DFT results

At the r2SCAN+rVV10 level, rhombohedral ReAg2Cl6 (No. 148) shows a highest spin moment of any atom of 2.447 μB.